Simulation summary

1. Rb₄PdZnSb₂ in C2/m, #12: DFT (r2SCAN) volume 37 Å³ per atom